rhombohedral Sr6YAl(BO3)6 (space group #148) | DFT-r2SCAN | compression modulus 93 GPa